Simulation summary

Hf<sub>2</sub>Si [I4/mcm, no. 140], point defect C<sub>Si</sub>; DFT-r2SCAN (remark: not checked against measurements); formation energy relative to that of C's most stable site (extreme Hf-rich limit, where a native defect costs no energy): 0.00 eV; formation energy relative to that of C's most stable site (extreme Si-rich limit, where a native defect costs no energy): 2.47 eV; formation energy relative to that of C's most stable site (chemical potentials midway between their two extremes): 0.25 eV